Cs2H4AsPO8 (C2, #5) by HSE06 hybrid DFT -> mixing enthalpy with respect to Fdd2 CsH2PO4 and Fdd2 CsH2AsO4 0.687 meV atom⁻¹